Simulation summary

silicon nitride wet-etch step in which two HF molecules cleave the Si-N bond of the model cluster Si(NHSiH$_3$)(NH$_2$)$_2$-NHSiH$_3$ in water, reactants plus 3 explicit H2O, preformed etchant complex conc. 1 M, associative mechanism; ωB97M-V/SMD//B3LYP-D4 (remark: this method missed its lab check; probably overstates the barrier, as another protonated group would leave first; ωB97M-V's Si-N barriers are far below those from measured etch rates); gas-phase electronic part of the Gibbs energy barrier at 25 °C 56.3 kJ/mol; continuum solvation part of the Gibbs energy barrier at 25 °C -12.6 kJ/mol; zero-point part of the Gibbs energy barrier at 25 °C -3.3 kJ/mol; thermal enthalpy part of the Gibbs energy barrier at 25 °C -2.8 kJ/mol; entropic (-TΔS) part of the Gibbs energy barrier at 25 °C 7.4 kJ/mol